According to PBEsol, Na2Mo2O7 (P-1, no. 2) has a density of 3.681 g/cm3, an average nearest-neighbor distance of 1.866 angstrom, a length of lattice vector a of 6.117 angstrom, a lattice constant b of 7.565 angstrom and an average distance from the Na site to its first coordination shell of 2.337 angstrom. Measurements on Na2Mo2O7 (orthorhombic, Cmce) find a density of 3.53 g/cm³.

At the HSE06+D3 level, YOCl (Pmmn, no. 59) shows a density of 3.507 g/cm3, an average nearest-neighbor distance of 2.367 angstrom, a length of lattice vector a of 3.757 angstrom, a lattice constant b of 4.150 angstrom, a unit-cell edge length c of 8.522 angstrom and a mean O-site bond distance (CN = 4) of 2.255 angstrom.

At the r2SCAN level, antiperovskite Ba3SnO (Pm-3m) (+1.5% biaxial strain in the (001) plane) shows a density of 5.441 g/cm3, an average nearest-neighbor distance of 2.969 angstrom, a shortest center-to-vertex distance in the O coordination polyhedron of 2.710 angstrom, a distance from oxygen to the furthest atom in its first coordination sphere of 2.774 angstrom and a perpendicular strain ε_⊥ along the (001) normal of -0.876 %.

At the PBEsol level, KCNSe (Pbcm, no. 57) shows a density of 2.708 g/cm3, an average nearest-neighbor distance of 1.774 angstrom, a length of lattice vector a of 6.885 angstrom, a lattice constant b of 6.697 angstrom, a unit-cell edge length c of 7.663 angstrom and an average distance from the Se site to its first coordination shell of 1.788 angstrom. As measured, KCNSe (P21/c) has a density of 2.347 g/cm³.